{"compound": "monoclinic MgCd₃S₂Te₂", "space_group": "Cm, monoclinic", "method": "DFT-r2SCAN", "formation enthalpy [eV atom⁻¹]": -0.85}
{"compound": "cubic ScNi₅", "space_group": "F-43m, cubic", "method": "PET-OMat-S (machine-learned potential)", "formation enthalpy [eV atom⁻¹]": -0.26}